Calculated properties

r2SCAN with HSE06 band edges run on ScAl7N8 in Cm, monoclinic, O in an interstitial position (O_i), chemically ordered alloy (remark: a lower state may be missing; a charge may not be stable; the carriers may be the host's own; the host's gap may be too narrow) finished: transition level above valence band (+2/+1) = 0.13 eV, transition level below conduction band (+2/+1) = 5.22 eV
HSE06 + a hydrogenic model with r2SCAN's band mass run on cubic perovskite SrTiO3, substitutional B on the O site (B_O) (remark: the host's gap is unsure) finished: transition level above valence band (+4/+3) = 3.31 eV, transition level below conduction band (+4/+3) = 0.02 eV, transition level above valence band (+3/+2) = 3.33 eV, transition level below conduction band (+3/+2) = 0.00 eV, transition level above valence band (+2/+1) = 3.33 eV, transition level below conduction band (+2/+1) = 0.00 eV
r2SCAN with HSE06 band edges run on InAl7N8 in Cm, Fe on In's site, an ordered alloy (remark: less sure for a partly filled d or f shell; the host's gap may be too narrow; this method missed its lab check) finished: transition level above valence band (+2/+1) = 0.36 eV, transition level below conduction band (+2/+1) = 4.17 eV, transition level above valence band (+1/0) = 0.89 eV, transition level below conduction band (+1/0) = 3.64 eV, transition level above valence band (0/-1) = 3.69 eV, transition level below conduction band (0/-1) = 0.84 eV
r2SCAN with HSE06 band edges run on monoclinic Ga2O3, Fe in an interstitial position (Fe_i) (remark: a lower state may be missing; less sure for a partly filled d or f shell; a charge may not be stable; an unsure finite-size correction; the carriers may be the host's own; the host's gap may be too narrow) finished: transition level above valence band (+5/+4) = 0.00 eV, transition level below conduction band (+5/+4) = 4.19 eV
r2SCAN run on α-quartz GeO2, H in an interstitial position next to H in an interstitial position (H_i–H_i), ground-state structure at each charge state q (remark: the pair may not be bound; not checked against measurements) finished: transition level above valence band (+2/0) = 2.65 eV, pressure coefficient of the transition level's height above the valence band (+2/0) = 65 meV/GPa, pressure coefficient of the transition level's depth below the conduction band (+2/0) = -23 meV/GPa
DD-RSH-CAM run on C-type Y2O3, substitutional C on the O site (C_O) (remark: the host's gap may be too wide) finished: transition level above valence band (+4/+2) = 3.76 eV, transition level below conduction band (+4/+2) = 3.33 eV, transition level above valence band (+2/0) = 4.22 eV, transition level below conduction band (+2/0) = 2.86 eV, transition level above valence band (0/-1) = 4.60 eV, transition level below conduction band (0/-1) = 2.48 eV
DD-RSH-CAM run on zinc-blende AlP in F-43m, cubic, H in an interstitial position (H_i) (remark: this method missed its lab check) finished: transition level above valence band (+1/-1) = 1.50 eV, transition level below conduction band (+1/-1) = 0.99 eV
HSE06 run on InAs, substitutional Ge on the As site (Ge_As) (remark: spin-orbit coupling matters here, and is left out; may be too deep; this method missed its lab check) finished: transition level above valence band (0/-1) = 0.18 eV, transition level below conduction band (0/-1) = 0.25 eV; vs observed: InAs (F-43m): defect level above the valence band 14 meV (for Ge, acceptor, As site)
r2SCAN+rVV10 with HSE06 band edges run on antimonselite (Sb2Se3), substitutional B on the Sb site (B_Sb), 4c Wyckoff site, 6 Se neighbors, mean distance 2.95 Å (remark: a charge may not be stable; a lower state may be missing) finished: transition level above valence band (0/-2) = 1.24 eV, transition level below conduction band (0/-2) = 0.17 eV
HSE06 run on Mg on W's site in free-standing monolayer 2H-WS2 (remark: such values missed their lab check) finished: transition level above valence band (+1/0) = 0.17 eV, transition level below conduction band (+1/0) = 2.19 eV, transition level relative to the vacuum level (+1/0) = -5.94 eV, transition level above valence band (0/-1) = 1.16 eV, transition level below conduction band (0/-1) = 1.20 eV, transition level relative to the vacuum level (0/-1) = -4.96 eV
r2SCAN with HSE06 band edges run on wurtzite AlN in P63mc, Ir on Al's site (remark: spin-orbit coupling matters here, and is left out; less sure for a partly filled d or f shell; the host's gap may be too narrow) finished: transition level above valence band (-1/-2) = 4.33 eV, transition level below conduction band (-1/-2) = 1.27 eV
r2SCAN+rVV10 run on interstitial Si inside the layer in free-standing monolayer 2H-WSe2 (remark: the carrier is lower when delocalised; the same atoms are lower as another defect; such values missed their lab check) finished: transition level above valence band (0/-1) = 2.11 eV, transition level below conduction band (0/-1) = -0.41 eV, transition level relative to the vacuum level (0/-1) = -3.23 eV
G0W0 from r2SCAN + r2SCAN relaxation energies run on 3C-SiC in F-43m, cubic, substitutional Y on the C site (Y_C) (remark: a charge may not be stable; less sure for a partly filled d or f shell; a doubtful quasiparticle; not converged with the cell's size; not checked against measurements) finished: transition level above valence band (+2/+1) = 1.88 eV
r2SCAN run on Si, substitutional Ir (Ir_Si), ground-state structure at each charge state q (remark: the spin is unsure; one charge would lose its carrier to a band) finished: transition level above valence band (0/-1) = 0.78 eV, pressure coefficient of the transition level's height above the valence band (0/-1) = -7 meV/GPa, pressure coefficient of the transition level's depth below the conduction band (0/-1) = -11 meV/GPa; vs observed: Si (Fd-3m): defect level below the conduction band 0.24 eV (for Ir, acceptor, substitutional, DLTS)
DD-r2SCAN run on monoclinic HfO2 in P21/c, Al on Hf's site, net spin 2 μB at charge +1 and 1 μB at charge 0 (remark: the same atoms are lower as another defect; the host itself traps this carrier about as well) finished: transition level above valence band (+1/0) = 0.97 eV, transition level below conduction band (+1/0) = 5.61 eV
r2SCAN+rVV10 + SOC run on an adatom of Cl on free-standing monolayer SnSe (puckered) (remark: one charge is never the lowest in HSE06 (negative U); such values missed their lab check) finished: transition level above valence band (+1/0) = 0.19 eV, transition level below conduction band (+1/0) = 1.11 eV, transition level relative to the vacuum level (+1/0) = -4.46 eV, transition level above valence band (0/-1) = 0.34 eV, transition level below conduction band (0/-1) = 0.96 eV, transition level relative to the vacuum level (0/-1) = -4.30 eV